DFT results

Tl₃Y₂SbSe₆ (space group C2/m)
functional: r2SCAN+rVV10 shifted to the HSE06 gap
refractive index at 589 nm for light polarized at 46° to a: 3.89
refractive index at 589 nm for light polarized along b: 4.00
RI at 589 nm (29° from the c axis): 4.28

Ag₂Ga₅Al₅ (space group C2/m)
functional: r2SCAN
ε″ (interband, 0.5 eV): 221
ε″ (interband, 0.75 eV): 152
ε″ (interband, 1 eV): 105
ε″ (interband, 1.25 eV): 80
ε″ (interband, 1.5 eV): 57
ε″ (interband, 2 eV): 27

LiCaAcSe₃ (space group P2₁/m)
functional: r2SCAN+rVV10
VB1–VB2 splitting: 0.18 eV

MoMnGe (space group I4/mmm)
functional: r2SCAN
ε″ (interband, 0.5 eV): 84
ε″ (interband, 0.75 eV): 49
ε″ (interband, 1 eV): 39
ε″ (interband, 1.25 eV): 30
ε″ (interband, 1.5 eV): 22
ε″ (interband, 2 eV): 17

CaLa₅Te₈ (space group I4̄)
functional: r2SCAN+rVV10
G-modulus: 26.2 GPa
elastic modulus (E): 67.3 GPa
Poisson's ratio: 0.29
theoretical density: 6.49 g/cm3
K: 52.5 GPa
universal anisotropy: 0.30

Cs₅AgO₂Se (space group P4/mmm)
functional: r2SCAN+rVV10
mn* parallel to the (001) plane: 1.1 m0
effective mass of electrons along the crystallographic c axis: 1.3 m0

Ba₃Rh₂MoO₉ (space group P6₃/mmc)
functional: r2SCAN
m*_DOS (electrons): 18 m0
effective density of states at the conduction band edge at 300 K: 1.9e+21 per cm³
splitting between the lowest and second-lowest conduction bands: 0.00 eV
hole effective mass mh*: 3.3 m0
valence-band density-of-states effective mass: 6.6 m0
valence-band effective DOS at 300 K: 4.3e+20 per cm³

Ti₄CoIr₃ (space group I4/mmm)
functional: r2SCAN
formation energy: -0.82 eV/atom

C5H8CuO5 (space group P21/c)
functional: HSE06
calculated band-gap energy: 4.26 eV

K2UNp2S6 (space group C2/m)
functional: r2SCAN+rVV10 shifted to the HSE06 gap
index of refraction at 589 nm for light polarized perpendicular to the ab-plane: 2.08
refractive index at 589 nm for light polarized along b: 2.74
refractive index along the a axis at 589 nm: 3.08

Rb₂Mg₃O₄ (space group C2/c)
functional: r2SCAN shifted to the HSE06 gap
threshold energy for direct absorption of 1 per micrometer: 4.79 eV
calculated blueshift of the absorption onset from the bandgap: 0.20 eV
threshold energy for direct absorption of 10 per micrometer: 5.69 eV
direct contribution to the absorption coefficient at 589 nm: 0.00 per μm
ideal PCE at 0.5 μm absorber thickness (direct transitions only): 0.0 %

VMnAl (space group P4/nmm)
functional: r2SCAN
V 3d PDOS at EF (states/eV/V atom): 0.70
Mn 3d PDOS at EF (states/eV/Mn atom): 0.59
Al 3p PDOS at EF (states/eV/Al atom): 0.24

(NH₄)(N₃O₄) (space group P2₁/c)
functional: r2SCAN+rVV10
average QTAIM atomic volume of N: 9.8 Å3
average QTAIM atomic volume of H: 2.5 Å3
average QTAIM atomic volume of O: 14.3 Å3

PrRe₂ (space group P6₃/mmc)
functional: r2SCAN
minimum Re–Re interatomic distance: 2.72 Å
shortest Pr–Re distance: 3.20 Å

C₁₂H₈CuN₄O₂ (space group P1̄)
functional: r2SCAN+rVV10
volume: 10.1 Å3/atom

La₂Zn₃In₂ (space group C2/m)
functional: r2SCAN
formation energy: -0.48 eV/atom